Task: estimate the HSE06 ΔSCF on r²SCAN+rVV10 geometries result for a surface O atom (bonded to 3 Hf, and to Hf of the adsorbate; 2.6 Å below the adsorbate-free surface's top heavy atom) beside the adsorbed product of the step O-H* + O-Hf(NEtMe)3* → (O)2Hf(NEtMe)2* + HNEtMe (earlier: Hf(NEtMe)4 binds at O-H and loses NEtMe as HNEtMe) on HfO2 (amorphous, 6.7 surface OH per nm²) (adsorbed at a surface density of 0.84 × 10¹⁴ per cm²) (remark: its lab check passed, but had no case like this; one small patch, and a learned potential made the glass; the product may have lower forms).
Answer: O 1s core ionization energy (relative to the vacuum level of the surface with no adsorbate, calibrated using one experimental peak) 534.92 eV and XPS chemical shift of O 1s from the substrate component 0.57 eV

Q: What does HSE06 ΔSCF on r²SCAN+rVV10 geometries give for an O atom (in C5H15N2O3Sn; bonded to O and Sn) of the adsorbed product of the step O-SnMe(NMe2)2* + O3 → O-Sn(NMe2)2(OOOMe)* (earlier: SnMe(NMe2)3 binds at O-H and loses NMe2 as HNMe2) on α-cristobalite SiO2(101) surface with 4.9 single silanol groups per nm² (adsorbed at a surface density of 0.61 × 10¹⁴ per cm²) (remark: its lab check passed, but had no case like this; the product may have lower forms; less sure, as electrons probably drifted into a level that the hole pulls down)?
A: The O 1s core ionization energy (relative to the vacuum level of the surface with no adsorbate, calibrated using one experimental peak) is 538.37 eV and the XPS chemical shift of O 1s from the substrate component is 0.42 eV.

Q: What does HSE06 ΔSCF on r²SCAN+rVV10 geometries give for a surface O atom (bonded to 2 Al, and to Al of the adsorbate; accepting an H bond from O; level with the adsorbate-free surface's top heavy atom) beside the adsorbed product of the step O-AlMe(OiPr)* + O3 → O-AlMe(OCMe2-OOOH)* (earlier: AlMe2(OiPr) monomer binds at O-H and loses Me as CH4) on hydroxylated alpha-phase Al2O3 (0001) with 15.3 × 10¹⁴ bridging OH groups per cm² (adsorbed at a surface density of 0.73 × 10¹⁴ per cm²) (remark: its lab check passed, but had no case like this; the product may have lower forms)?
A: The O 1s core ionization energy (relative to the vacuum level of the surface with no adsorbate, calibrated using one experimental peak) is 533.86 eV and the XPS chemical shift of O 1s from the substrate component is -0.30 eV.

Q: What does HSE06 ΔSCF on r²SCAN+rVV10 geometries give for a surface O atom (bonded to 2 Ti, and to Ti of the adsorbate; 1.0 Å below the adsorbate-free surface's top heavy atom) beside the adsorbed product of the step O-Ti(OMe)3* + H2O → O-Ti(OH)(OMe)2* + MeOH (earlier: Ti(OMe)4 monomer binds at O-H and loses OMe as MeOH) on hydroxylated (001) face of anatase-phase TiO2 bearing 4.7 terminal OH groups per square nanometer (adsorbed at a surface density of 0.78 × 10¹⁴ per cm²) (remark: its lab check passed, but had no case like this; the real surface's full reconstruction is left out; the product may have lower forms)?
A: The O 1s core ionization energy (relative to the vacuum level of the surface with no adsorbate, calibrated using one experimental peak) is 535.36 eV and the XPS chemical shift of O 1s from the substrate component is -0.39 eV.

Q: What does r²SCAN ΔSCF give for an added O atom (bonded to 4 Ta at 2.02 to 2.12 Å; 3.4 Å into the electrode from the electrode's outer plane) at interstitial O (3.4 Å into the electrode from the electrode's outer plane) in a stack of TaN(001)/m-HfO2(001)/TaN(001) stack (remark: atoms' shifts narrowly missed their lab check; one small model of the interface; the stack has a lower, rebuilt form; includes a wider rearrangement of the stack)?
A: The O 1s BE (vs. E_F, calibrated to one measured line) is 531.31 eV.

Task: estimate the PBEsol ΔSCF on r²SCAN+rVV10 geometries result for a surface O atom (bonded to H and 2 Zr, and to Zr of the adsorbate; level with the adsorbate-free surface's top heavy atom) beside the adsorbed product of the step O-H* + Zr(NEtMe)4 → O-Zr(NEtMe)3* + HNEtMe on hydroxylated monoclinic ZrO2(001), with 7.5 bridging OH per nm² (coverage 0.93 per nm²) (remark: its lab check passed, but had no case like this; the product may have lower forms).
Answer: O 1s core ionization energy (relative to the vacuum level of the surface with no adsorbate, calibrated using one experimental peak) 536.84 eV and XPS chemical shift of O 1s from the substrate component 1.70 eV

Task: estimate the r²SCAN ΔSCF on r²SCAN+rVV10 geometries result for a surface O atom (bonded to Ga, Zn and In, and to In of the adsorbate; 2.0 Å below the adsorbate-free surface's top heavy atom) beside the adsorbed product of the step O-In(acac)2* + H2O → O-In(OH)(acac)* + Hacac (earlier: In(acac)3 binds at O-H and loses acac as Hacac) on InGaZnO4 (amorphous, 6.9 surface OH per nm²) (adsorbed at a surface density of 0.86 × 10¹⁴ per cm²) (remark: its lab check passed, but had no case like this; one small patch, and a learned potential made the glass; the surface is metastable, as it has a lower form; the product may have lower forms).
Answer: O 1s core ionization energy (relative to the vacuum level of the surface with no adsorbate, calibrated using one experimental peak) 535.01 eV, XPS chemical shift of O 1s from the substrate component 0.46 eV, O 1s initial-state shift vs. the substrate line 0.28 eV and O 1s final-state shift vs. the substrate line 0.18 eV

Q: What does RPBE ΔSCF on r²SCAN+rVV10 geometries give for an O atom (bonded to C and Si) of intact adsorbed Si(OEt)4 on bare cubic TaN(100), distorted (coverage 0.65 per nm²) (remark: its lab check passed, but had no case like this; the thin slab distorts; the surface is metastable, as it has a lower form; the slab is probably too thin, so it may be 0.4 eV off; the hole is probably overscreened in this small cell)?
A: The O 1s binding energy (referenced to the Fermi level, calibrated to one measured line) is 533.38 eV.

Task: estimate the PBEsol ΔSCF on r²SCAN+rVV10 geometries result for an O atom (bonded to H and C, and to Al of the surface) of intact adsorbed iPrOH on adsorbate-free Al (111) facet (adsorbed at a surface density of 0.91 × 10¹⁴ per cm²) (remark: its lab check passed, but had no case like this).
Answer: O 1s binding energy (referenced to the Fermi level, calibrated to one measured line) 534.04 eV

Q: What does r²SCAN ΔSCF on r²SCAN+rVV10 geometries give for an O atom (bonded to C; one of 2 alike) of intact adsorbed Mo(CO)6 on clean AlN(10-10) surface (adsorbed at a surface density of 1.08 × 10¹⁴ per cm²) (remark: its lab check passed, but had no case like this; a bond of the surface opens)?
A: The O 1s core ionization energy (relative to the vacuum level of the surface with no adsorbate, calibrated using one experimental peak) is 537.16 eV.